crystal & space group & system & theory & remark & result & measured \\
\hline
YAlO3 & Pnma & Ge substituting for O (5-fold site), 1 in 24 & hybrid DFT (HSE06) & - & lattice constant a 5.482 Å; lattice constant b 7.360 Å; lattice constant c 5.303 Å; change in volume per atom 5.470 % & - \\
As6 Co1 Pd1 & C2/m & neutral vacancy on the Pd sublattice (VPd), 32-atom supercell, elemental reference states & hybrid DFT (HSE06) & doubtful: it includes the strain energy of another functional's geometry & formation energy 2.49 eV & - \\
Nb1 Ru3 & I4/mmm & - & DFT (LDA) & doubtful: it includes the strain energy of another functional's geometry & formation energy -0.02 eV/atom & - \\
Al2 As5 In4 P1 & P1 & - & PET-OMAD-S+D3(BJ) (machine-learned potential) & - & bulk modulus 64 GPa & - \\
Cd1 Hg1 S1 Se1 & P3m1 & - & DFT-PBEsol & - & lowest optical phonon at the zone centre (negative if imaginary) 28.10 cm⁻¹ & - \\
Co2 Ge1 N1 Sr1 & Cmcm & - & WC & - & density of states within about 0.4 eV of the Fermi level 0.593 states/eV per atom & - \\
P1 Pt1 Ru1 & - & (110)-oriented film, approximately 8 Å thick, with Ni on the outermost Pt sites & DFT (r2SCAN) & - & density of states within about 0.2 eV of the Fermi level 0.550 states/eV per atom & - \\
IrGaAl4 & I41/amd & - & DFT (r2SCAN) & - & volume 17.5 Å³/atom & - \\
Ac1 F6 Ga1 & R-3m & - & r²SCAN+D4 & - & volume 12.7 Å³/atom & - \\
Cu2Al3 & P-3m1 & - & DFT-PBEsol & - & volume 14.5 Å³/atom & - \\
Cd3 S2 Te3 Zn2 & R3m & (11-20)-oriented surface, 6.4 Å thick film & DFT (LDA) & - & ionization energy 5.64 eV & - \\
Cd1 Sn5 Te6 & C2/m & Sn-site Bi (BiSn) (site 1 of 3), substitution level 1/15 & SevenNet-0 (machine-learned potential) & - & substitution energy 0.24 eV & - \\
ZnO & R3m & - & DFT-PBEsol & - & theoretical smallest direct gap 0.665 eV & ZnO (P63mc): band gap 3.44 eV (0 K, direct) \\
Ni2 Te2 Y7 & Imm2 & - & PET-OMat-S (machine-learned potential) & - & bulk modulus 59 GPa & - \\
Ni1 Si4 Ta2 Ti1 & Pmm2 & Ti-site Hf (HfTi), substitution level 1/4 & DFT (r2SCAN) & doubtful: it relaxed to a cell whose proportions differ from the given one's by over 8% & density of states within about 0.4 eV of the Fermi level 0.448 states/eV per atom & - \\
Al5 Co2 & R-3m & (11-20)-oriented surface, 4.1 Å thick film & MACE-MPA-0 (machine-learned potential) & - & surface energy 1.45 J/m2 & - \\